First-principles data

| crystal | space group | system | method | remark | top optical phonon [cm⁻¹] |
|---|---|---|---|---|---|
| Sn2GaLiO6 | R3, #146 | - | SevenNet-0+D3(BJ) (machine-learned potential) | without LO-TO splitting | 673 |
| CoTaGe | P4/nmm, #129 | constrained to the ZrCoGe lattice | PBEsol | without LO-TO splitting | 262 |
| Cu3Ag5 | P4/mmm, #123 | under uniaxial strain of -0.75% in the [110] direction | PET-OMat-S (machine-learned potential) | without LO-TO splitting | 212 |
| Ga4AsBi3 | I-42m | on the lattice of Ga4AsSb3 | PBEsol | without LO-TO splitting | 258 |